compound	system	method	remark	a_iso(²⁷Al) [MHz]	axial part b of the aluminum-27 hyperfine interaction (A∥ = A_iso + 2b) [MHz]
wurtzite AlN	Ca_Al–Li_Al, charge -2, spin 1/2, about Cs symmetry, nucleus: Al with 4 N at 1.86 to 1.90 Å, 4.5 Å from the atom with the most spin, mean of 2 alike	DD-PBE0 on HSE06 geometries	the isotropic part lacks core polarization	3.16	1.07
alpha-Al2O3	point defect Cr_Al, charge -1, spin 2, about C1 symmetry, nucleus: Al with 6 O at 1.86 to 1.99 Å, 3.46 Å from the atom with the most spin	DFT-HSE06	the isotropic part lacks core polarization	2.72	0.59